{"compound": "(0001)-oriented α-quartz (SiO2) with 9.7 × 10¹⁴ geminal surface hydroxyls per cm²", "system": "etch step (*O)SiF3 + COF2(g) → *OCOF + SiF4(g) (COF2 breaking the last Si-O back bond; once the site has reacted with 1 HF), simulation box with 1.44 nm² in-plane area", "method": "rev-vdW-DF2//r2SCAN+rVV10", "remark": "r2SCAN+rVV10 missed its lab check on barriers; includes a rearrangement after desorption", "overall barrier (largest rise from any state to a later one, desorption included) [eV]": 2.76}
{"compound": "Mo(110) with 0.9 F per nm² on its terrace", "system": "etch step *Mo + *F → MoF(g) (the Mo is an adatom, and takes F from the terrace), 1.12 nm² cell", "method": "r2SCAN+rVV10", "remark": "not checked against measurements; a higher saddle may lie on the way; the open-shell product is less sure", "overall barrier (largest rise from any state to a later one, desorption included) [eV]": 5.04}
{"compound": "hydroxylated monoclinic HfO2(-111), with 2.3 terminal OH and 2.3 bridging OH per nm²", "system": "etch step *Hf + *OH + HBr(g) → *Hf-Br + H2O(g) (HBr turning OH into H2O), 1.31 nm² cell", "method": "ωB97M-V//r2SCAN+rVV10", "remark": "not checked against measurements; no saddle was found; the barrier from the intact adsorbed state is unknown", "overall barrier (largest rise from any state to a later one, desorption included) [eV]": 1.19}
{"compound": "otherwise H-covered diamond(111)", "system": "reaction H(g) + Cl* → HCl(g) (abstraction by a radical) at a surface C atom, a neighbouring C bears H, 0.88 nm² cell", "method": "HSE06-D3(BJ)//r2SCAN+rVV10", "remark": "r2SCAN+rVV10 missed its lab check on barriers; no saddle was found", "overall barrier (largest rise from any state to a later one, desorption included) [eV]": 0.19}
{"compound": "β-Si3N4(0001) with 6.0 NH2 and 6.0 NH per nm²", "system": "reaction N-H* + Hf(NEt2)4 → N-Hf(NEt2)3* + HNEt2 (first ligand exchange), 1.50 nm² cell", "method": "HSE06-D3(BJ)//r2SCAN+rVV10", "remark": "r2SCAN+rVV10 missed its lab check on barriers; includes a rearrangement after desorption", "overall barrier (largest rise from any state to a later one, desorption included) [eV]": 1.19}
{"compound": "near-surface O migration away from the bulk at stepped Ir(211)", "system": "subsurface (up to 2.15 Å deep) → surface, most stable site of each, for the weakest-bound O at 9.6 atoms/nm² (7/cell), others still adsorbed", "method": "RPBE on rescaled rev-vdW-DF2 geometries", "remark": "not checked against measurements; metastable, as a structure with another adatom moved lies lower; the saddle leads to a state with another adatom moved", "overall barrier (without zero-point energy) [eV]": 0.05}
{"compound": "outward diffusion of H at the ferromagnetic Co(0001) surface", "system": "2.1 H/nm², most stable site at 2.15–4.3 Å depth → most stable site at depth ≤ 2.15 Å", "method": "r2SCAN+rVV10 on rescaled rev-vdW-DF2 geometries", "overall barrier (without zero-point energy) [eV]": 0.74}
{"compound": "Si(111) with a full layer of H, one on each top Si atom", "system": "etch step (*Si)SiH3 + H(g) → *Si• + SiH4(g) (H• breaking the last Si-Si back bond; once the site has reacted with 2 H2), periodic surface cell, 1.15 nm² in area", "method": "RPBE//r2SCAN+rVV10", "remark": "r2SCAN+rVV10 missed its lab check on barriers; its electronic state is in doubt; no saddle was found; semilocal DFT tends to lower or remove radicals' barriers", "overall barrier (largest rise from any state to a later one, desorption included) [eV]": 0.00}